With scalar-relativistic Hartree-Fock, we obtain for an isolated system of one neutral argon atom and one neutral nickel atom (vs. Ecm, classical scattering on the repulsive part of V(r), lowest state found) (remark: not checked against measurements) a cross section for momentum transfer at an energy of 100 eV of 3.13 Å², a cross section for momentum transfer at an energy of 300 eV of 1.82 Å², a cross section for momentum transfer at an energy of 1000 eV of 0.970 Å² and a cross section for momentum transfer at an energy of 3000 eV of 0.465 Å².
Calculations on an isolated system of one neutral lanthanum atom and one neutral iridium atom (vs. Ecm, classical scattering on the repulsive part of V(r), lowest state found) with scalar-relativistic PBE0 (remark: not checked against measurements) yield a cross section for momentum transfer at an energy of 100 eV of 5.35 Å², a cross section for momentum transfer at an energy of 300 eV of 3.71 Å², a cross section for momentum transfer at an energy of 1000 eV of 2.23 Å² and a cross section for momentum transfer at an energy of 3000 eV of 1.27 Å².
With scalar-relativistic MP2, we obtain for an isolated pair of neutral Cu and I atoms (lowest electronic state found, classical scattering by the repulsive part of the potential, by centre-of-mass energy) (remark: not checked against measurements) a cross section for momentum transfer at an energy of 100 eV of 4.31 Å², a cross section for momentum transfer at an energy of 300 eV of 2.81 Å² and a cross section for momentum transfer at an energy of 1000 eV of 1.58 Å².
Calculations on an isolated system of one neutral rubidium atom and one neutral tungsten atom (vs. Ecm, classical scattering on the repulsive part of V(r), lowest state found) with scalar-relativistic ωB97M-V (remark: not checked against measurements) yield a cross section for momentum transfer at an energy of 100 eV of 5.13 Å², a cross section for momentum transfer at an energy of 300 eV of 3.26 Å², a cross section for momentum transfer at an energy of 1000 eV of 1.83 Å² and a cross section for momentum transfer at an energy of 3000 eV of 1.01 Å².
Calculations on an isolated pair of neutral Sc and Nb atoms (lowest electronic state found, classical scattering by the repulsive part of the potential, by centre-of-mass energy) with scalar-relativistic MP2 (remark: not checked against measurements; far from CCSD(T), as second order isn't enough) yield a cross section for momentum transfer at an energy of 100 eV of 3.88 Å², a cross section for momentum transfer at an energy of 300 eV of 2.43 Å² and a cross section for momentum transfer at an energy of 1000 eV of 1.31 Å².
With scalar-relativistic Hartree-Fock, we obtain for an isolated system of one neutral oxygen atom and one neutral hafnium atom (vs. Ecm, classical scattering on the repulsive part of V(r), lowest state found) (remark: not checked against measurements) a cross section for momentum transfer at an energy of 100 eV of 2.74 Å², a cross section for momentum transfer at an energy of 300 eV of 1.71 Å², a cross section for momentum transfer at an energy of 1000 eV of 0.902 Å² and a cross section for momentum transfer at an energy of 3000 eV of 0.438 Å².
With scalar-relativistic ωB97M-V, we obtain for an isolated pair of neutral Na and Tc atoms (lowest electronic state found, classical scattering by the repulsive part of the potential, by centre-of-mass energy) (remark: not checked against measurements) a cross section for momentum transfer at an energy of 100 eV of 3.42 Å², a cross section for momentum transfer at an energy of 300 eV of 1.94 Å², a cross section for momentum transfer at an energy of 1000 eV of 0.960 Å² and a cross section for momentum transfer at an energy of 3000 eV of 0.453 Å².
Calculations on an isolated system of one neutral scandium atom and one neutral osmium atom (vs. Ecm, classical scattering on the repulsive part of V(r), lowest state found) with scalar-relativistic ωB97M-V (remark: not checked against measurements) yield a cross section for momentum transfer at an energy of 100 eV of 3.97 Å², a cross section for momentum transfer at an energy of 300 eV of 2.61 Å², a cross section for momentum transfer at an energy of 1000 eV of 1.50 Å² and a cross section for momentum transfer at an energy of 3000 eV of 0.799 Å².
With scalar-relativistic LDA, we obtain for an isolated system of one neutral calcium atom and one neutral strontium atom (vs. Ecm, classical scattering on the repulsive part of V(r), lowest state found) (remark: not checked against measurements) a cross section for momentum transfer at an energy of 100 eV of 4.37 Å², a cross section for momentum transfer at an energy of 300 eV of 2.54 Å², a cross section for momentum transfer at an energy of 1000 eV of 1.25 Å² and a cross section for momentum transfer at an energy of 3000 eV of 0.602 Å².
With scalar-relativistic CCSD(T), we obtain for an isolated system of two neutral oxygen atoms (vs. Ecm, classical scattering on the repulsive part of V(r), lowest state found) (remark: not checked against measurements; less sure, as one determinant describes the pair poorly; the basis may hold a barely bound electron too tightly) a cross section for momentum transfer at an energy of 100 eV of 1.22 Å², a cross section for momentum transfer at an energy of 300 eV of 0.696 Å², a cross section for momentum transfer at an energy of 1000 eV of 0.295 Å² and a cross section for momentum transfer at an energy of 3000 eV of 0.101 Å².
Calculations on an isolated system of one neutral potassium atom and one neutral chromium atom (vs. Ecm, classical scattering on the repulsive part of V(r), lowest state found) with scalar-relativistic Hartree-Fock (remark: not checked against measurements) yield a cross section for momentum transfer at an energy of 100 eV of 3.46 Å², a cross section for momentum transfer at an energy of 300 eV of 1.92 Å², a cross section for momentum transfer at an energy of 1000 eV of 0.964 Å² and a cross section for momentum transfer at an energy of 3000 eV of 0.448 Å².
With scalar-relativistic ωB97M-V, we obtain for an isolated system of one neutral carbon atom and one neutral sulfur atom (vs. Ecm, classical scattering on the repulsive part of V(r), lowest state found) (remark: not checked against measurements; the basis may hold a barely bound electron too tightly) a cross section for momentum transfer at an energy of 3000 eV of 0.153 Å².
Calculations on an isolated pair of neutral P and Sb atoms (lowest electronic state found, classical scattering by the repulsive part of the potential, by centre-of-mass energy) with scalar-relativistic ωB97M-V (remark: not checked against measurements) yield a cross section for momentum transfer at an energy of 100 eV of 4.17 Å², a cross section for momentum transfer at an energy of 300 eV of 2.48 Å² and a cross section for momentum transfer at an energy of 1000 eV of 1.29 Å².
With scalar-relativistic LDA, we obtain for an isolated system of one neutral technetium atom and one neutral cadmium atom (vs. Ecm, classical scattering on the repulsive part of V(r), lowest state found) (remark: not checked against measurements) a cross section for momentum transfer at an energy of 100 eV of 5.03 Å², a cross section for momentum transfer at an energy of 300 eV of 3.19 Å², a cross section for momentum transfer at an energy of 1000 eV of 1.83 Å² and a cross section for momentum transfer at an energy of 3000 eV of 1.00 Å².
With scalar-relativistic PBE0, we obtain for an isolated system of one neutral oxygen atom and one neutral argon atom (vs. Ecm, classical scattering on the repulsive part of V(r), lowest state found) (remark: not checked against measurements) a cross section for momentum transfer at an energy of 100 eV of 2.04 Å², a cross section for momentum transfer at an energy of 300 eV of 1.21 Å², a cross section for momentum transfer at an energy of 1000 eV of 0.528 Å² and a cross section for momentum transfer at an energy of 3000 eV of 0.209 Å².
With scalar-relativistic LDA, we obtain for an isolated system of one neutral technetium atom and one neutral cesium atom (vs. Ecm, classical scattering on the repulsive part of V(r), lowest state found) (remark: not checked against measurements) a cross section for momentum transfer at an energy of 100 eV of 5.44 Å², a cross section for momentum transfer at an energy of 300 eV of 3.52 Å², a cross section for momentum transfer at an energy of 1000 eV of 1.96 Å² and a cross section for momentum transfer at an energy of 3000 eV of 1.06 Å².
With scalar-relativistic r2SCAN, we obtain for an isolated pair of neutral He and Ge atoms (lowest electronic state found, classical scattering by the repulsive part of the potential, by centre-of-mass energy) (remark: not checked against measurements) a cross section for momentum transfer at an energy of 100 eV of 1.34 Å², a cross section for momentum transfer at an energy of 300 eV of 0.634 Å², a cross section for momentum transfer at an energy of 1000 eV of 0.240 Å² and a cross section for momentum transfer at an energy of 3000 eV of 0.0871 Å².
Calculations on an isolated system of one neutral tungsten atom and one neutral platinum atom (vs. Ecm, classical scattering on the repulsive part of V(r), lowest state found) with scalar-relativistic LDA (remark: not checked against measurements) yield a cross section for momentum transfer at an energy of 100 eV of 5.19 Å², a cross section for momentum transfer at an energy of 300 eV of 3.58 Å², a cross section for momentum transfer at an energy of 1000 eV of 2.19 Å² and a cross section for momentum transfer at an energy of 3000 eV of 1.30 Å².
Calculations on an isolated system of one neutral boron atom and one neutral chromium atom (vs. Ecm, classical scattering on the repulsive part of V(r), lowest state found) with scalar-relativistic MP2 (remark: not checked against measurements) yield a cross section for momentum transfer at an energy of 100 eV of 1.78 Å², a cross section for momentum transfer at an energy of 300 eV of 1.00 Å², a cross section for momentum transfer at an energy of 1000 eV of 0.426 Å² and a cross section for momentum transfer at an energy of 3000 eV of 0.169 Å².
With scalar-relativistic MP2, we obtain for an isolated system of one neutral iron atom and one neutral gallium atom (vs. Ecm, classical scattering on the repulsive part of V(r), lowest state found) (remark: not checked against measurements; less sure, as one determinant describes the pair poorly; far from CCSD(T), as second order isn't enough) a cross section for momentum transfer at an energy of 100 eV of 3.51 Å² and a cross section for momentum transfer at an energy of 300 eV of 2.19 Å².
Calculations on an isolated system of one neutral gallium atom and one neutral bromine atom (vs. Ecm, classical scattering on the repulsive part of V(r), lowest state found) with scalar-relativistic r2SCAN (remark: not checked against measurements) yield a cross section for momentum transfer at an energy of 100 eV of 3.92 Å², a cross section for momentum transfer at an energy of 300 eV of 2.43 Å², a cross section for momentum transfer at an energy of 1000 eV of 1.37 Å² and a cross section for momentum transfer at an energy of 3000 eV of 0.708 Å².
With scalar-relativistic r2SCAN, we obtain for an isolated system of one neutral krypton atom and one neutral iodine atom (vs. Ecm, classical scattering on the repulsive part of V(r), lowest state found) (remark: not checked against measurements) a cross section for momentum transfer at an energy of 100 eV of 5.68 Å², a cross section for momentum transfer at an energy of 300 eV of 3.43 Å², a cross section for momentum transfer at an energy of 1000 eV of 1.85 Å² and a cross section for momentum transfer at an energy of 3000 eV of 0.964 Å².
Calculations on an isolated pair of neutral Ne and Ba atoms (lowest electronic state found, classical scattering by the repulsive part of the potential, by centre-of-mass energy) with scalar-relativistic r2SCAN (remark: not checked against measurements) yield a cross section for momentum transfer at an energy of 100 eV of 3.58 Å², a cross section for momentum transfer at an energy of 300 eV of 2.13 Å² and a cross section for momentum transfer at an energy of 1000 eV of 1.07 Å².
Calculations on an isolated system of one neutral sulfur atom and one neutral arsenic atom (vs. Ecm, classical scattering on the repulsive part of V(r), lowest state found) with scalar-relativistic MP2 (remark: not checked against measurements) yield a cross section for momentum transfer at an energy of 100 eV of 3.54 Å², a cross section for momentum transfer at an energy of 300 eV of 2.04 Å² and a cross section for momentum transfer at an energy of 1000 eV of 1.03 Å².
Calculations on an isolated system of one neutral palladium atom and one neutral tantalum atom (vs. Ecm, classical scattering on the repulsive part of V(r), lowest state found) with scalar-relativistic Hartree-Fock (remark: not checked against measurements) yield a cross section for momentum transfer at an energy of 100 eV of 4.89 Å², a cross section for momentum transfer at an energy of 300 eV of 3.27 Å², a cross section for momentum transfer at an energy of 1000 eV of 1.95 Å² and a cross section for momentum transfer at an energy of 3000 eV of 1.11 Å².
Calculations on an isolated system of two neutral technetium atoms (vs. Ecm, classical scattering on the repulsive part of V(r), lowest state found) with scalar-relativistic LDA (remark: not checked against measurements) yield a cross section for momentum transfer at an energy of 100 eV of 4.30 Å², a cross section for momentum transfer at an energy of 300 eV of 2.95 Å², a cross section for momentum transfer at an energy of 1000 eV of 1.75 Å² and a cross section for momentum transfer at an energy of 3000 eV of 0.940 Å².
With scalar-relativistic LDA, we obtain for an isolated system of one neutral helium atom and one neutral magnesium atom (vs. Ecm, classical scattering on the repulsive part of V(r), lowest state found) (remark: not checked against measurements) a cross section for momentum transfer at an energy of 100 eV of 1.06 Å², a cross section for momentum transfer at an energy of 300 eV of 0.404 Å², a cross section for momentum transfer at an energy of 1000 eV of 0.122 Å² and a cross section for momentum transfer at an energy of 3000 eV of 0.0346 Å².
With scalar-relativistic Hartree-Fock, we obtain for an isolated system of one neutral aluminum atom and one neutral zinc atom (vs. Ecm, classical scattering on the repulsive part of V(r), lowest state found) (remark: not checked against measurements) a cross section for momentum transfer at an energy of 100 eV of 2.94 Å², a cross section for momentum transfer at an energy of 300 eV of 1.76 Å², a cross section for momentum transfer at an energy of 1000 eV of 0.864 Å² and a cross section for momentum transfer at an energy of 3000 eV of 0.398 Å².
Calculations on an isolated system of one neutral gallium atom and one neutral cadmium atom (vs. Ecm, classical scattering on the repulsive part of V(r), lowest state found) with scalar-relativistic ωB97M-V (remark: not checked against measurements) yield a cross section for momentum transfer at an energy of 100 eV of 4.47 Å², a cross section for momentum transfer at an energy of 300 eV of 2.87 Å², a cross section for momentum transfer at an energy of 1000 eV of 1.55 Å² and a cross section for momentum transfer at an energy of 3000 eV of 0.822 Å².
Calculations on an isolated system of one neutral hydrogen atom and one neutral indium atom (vs. Ecm, classical scattering on the repulsive part of V(r), lowest state found) with scalar-relativistic ωB97M-V (remark: not checked against measurements) yield a cross section for momentum transfer at an energy of 100 eV of 1.11 Å², a cross section for momentum transfer at an energy of 300 eV of 0.531 Å², a cross section for momentum transfer at an energy of 1000 eV of 0.196 Å² and a cross section for momentum transfer at an energy of 3000 eV of 0.0627 Å².
Calculations on an isolated system of one neutral nickel atom and one neutral technetium atom (vs. Ecm, classical scattering on the repulsive part of V(r), lowest state found) with scalar-relativistic CCSD(T) (remark: not checked against measurements; less sure, as one determinant describes the pair poorly) yield a cross section for momentum transfer at an energy of 100 eV of 3.72 Å², a cross section for momentum transfer at an energy of 300 eV of 2.40 Å², a cross section for momentum transfer at an energy of 1000 eV of 1.37 Å² and a cross section for momentum transfer at an energy of 3000 eV of 0.745 Å².
With scalar-relativistic PBE0, we obtain for an isolated pair of neutral Ne and Pb atoms (lowest electronic state found, classical scattering by the repulsive part of the potential, by centre-of-mass energy) (remark: not checked against measurements) a cross section for momentum transfer at an energy of 100 eV of 3.78 Å², a cross section for momentum transfer at an energy of 300 eV of 2.28 Å², a cross section for momentum transfer at an energy of 1000 eV of 1.16 Å² and a cross section for momentum transfer at an energy of 3000 eV of 0.572 Å².